Computed values

Al replacing In next to Mo replacing In in bixbyite In₂O₃ (charge +1, spin 1, on the In site with 6 O at a mean 2.18 Å and the In site with 6 O at a mean 2.19 Å, about C1 symmetry, nucleus: In with 6 O at 2.11 to 2.28 Å, 3.37 Å from the atom with the most spin) was studied in r2SCAN on HSE06 geometries (remark: the isotropic part lacks core polarization), where its indium-115 isotropic HFC constant equals 89.2 MHz and its ¹¹⁵In dipolar hyperfine coupling T (A∥ = A_iso + 2T) equals 1.08 MHz. Within HSE, Ca replacing Ga next to In replacing Ga in monoclinic Ga₂O₃ (charge 0, spin 1/2, on the Ga site with 6 O at a mean 2.00 Å and the Ga site with 6 O at a mean 2.00 Å, about C1 symmetry, nucleus: In with 6 O at 2.08 to 2.21 Å, part of the defect, 5.03 Å from the atom with the most spin) (remark: the isotropic part lacks core polarization) is found to have an indium-115 isotropic HFC constant of -2.69 MHz and a ¹¹⁵In dipolar hyperfine coupling T (A∥ = A_iso + 2T) of 0.23 MHz.